First-principles data

RuF* → Ru* + F* on Si-precovered Ru(0001) (15.7 Si/nm²), simulation cell of 1.02 nm² in the surface plane | harmonic transition-state theory on optB88-vdW//rev-vdW-DF2 (remark: the same calculation in rev-vdW-DF2 missed its lab check on clean surfaces' barriers; the barrier may be too high, as the path starts above the reactants' lowest state; the saddle has no imaginary mode on a rigid slab; the layer is metastable; an earlier saddle may be higher) | log10 of the rate constant of the forward reaction in s⁻¹ at 200 °C 6.9 | log10 of the rate constant of the forward reaction in s⁻¹ at 300 °C 7.9 | log10 of the rate constant of the forward reaction in s⁻¹ at 400 °C 8.5 | log10 of the site-normalized backward rate constant in s⁻¹ at unit coverages, 300 °C 7.8
C2H2* → 2 CH* on B-precovered Rh(111) (23.8 B/nm²), simulation cell of 1.01 nm² in the surface plane | harmonic transition-state theory on r²SCAN+rVV10//rev-vdW-DF2 (remark: the same calculation in rev-vdW-DF2 missed its lab check on clean surfaces' barriers; the surface itself rearranges; the layer rearranges into a lower form than its reference; the layer has a lower arrangement that the search missed; counts from the reactant's rearranged layer; the top may be too high, as its layer is in a higher form than the reactant's; the slab's lower magnetic state isn't used) | log10 of the rate constant of the forward reaction in s⁻¹ at 200 °C 1.0 | log10 of the rate constant of the forward reaction in s⁻¹ at 300 °C 3.0 | log10 of the rate constant of the forward reaction in s⁻¹ at 400 °C 4.5 | log10 of the site-normalized backward rate constant in s⁻¹ at unit coverages, 300 °C -1.0
the reaction MoN(CO)2* → MoN(CO)* + CO* on Mo(110) | harmonic transition-state theory on r²SCAN+rVV10//rev-vdW-DF2 (remark: the same calculation in rev-vdW-DF2 missed its lab check on barriers) | log10 of the rate constant of the forward reaction in s⁻¹ at 200 °C 9.2 | log10 of the rate constant of the forward reaction in s⁻¹ at 300 °C 9.9 | log10 of the rate constant of the forward reaction in s⁻¹ at 400 °C 10.3 | log10 of the site-normalized backward rate constant in s⁻¹ at unit coverages, 300 °C 11.5
loss of one H atom from adsorbed HCO to the Ir(111) surface, leaving CO* and H* | harmonic transition-state theory on r²SCAN+rVV10//rev-vdW-DF2 (remark: the same calculation in rev-vdW-DF2 missed its lab check on barriers) | log10 of the rate constant of the forward reaction in s⁻¹ at 200 °C 7.7 | log10 of the rate constant of the forward reaction in s⁻¹ at 300 °C 8.8 | log10 of the rate constant of the forward reaction in s⁻¹ at 400 °C 9.5 | log10 of the site-normalized backward rate constant in s⁻¹ at unit coverages, 300 °C -3.2